r²SCAN run on Cr9Li2Si16 (space group P1, No. 1), close dopant pair finished: shortest distance between the two Li atoms = 2.369 Å
r²SCAN run on Nb10LiGa7 (space group Cm, No. 8), close dopant pair finished: shortest distance between the two Li atoms = 3.202 Å